Computed values

[r²SCAN on r²SCAN+rVV10 geometries] α-cristobalite SiO₂(101) surface with 4.9 single silanol groups per nm², C atom (in a molecule with no bond to the surface; bonded to 3 H and N; one of 2 alike) of intact adsorbed SiH3(NMe2), coverage 0.61 per nm²: Bader charge of C (ground state) = 0.35 e, Bader charge of C (with the core hole, counting its charge) = -0.76 e, adsorbate's gain of Bader electrons with the core hole (which overstates the charge transfer) = 0.06, range of the initial-state C 1s shifts over the like atoms (highest less lowest) = 0.12 eV
[r²SCAN on r²SCAN+rVV10 geometries] uncovered (0001) face of ruthenium, C atom (bonded to O and 2 C, and to Ru of the surface; C-O 1.39 Å, C-C 1.46 to 1.51 Å, C-surface Ru 2.32 Å; one of 2 alike) of intact adsorbed Ru(acac)3, coverage 0.63 per nm² (remark: partly dissociated, with a bond stretched by over 18%): Bader charge of C (ground state) = 0.46 e, Bader charge of C (with the core hole, counting its charge) = -0.56 e, adsorbate's gain of Bader electrons with the core hole (which overstates the charge transfer) = 0.93, range of the initial-state C 1s shifts over the like atoms (highest less lowest) = 0.20 eV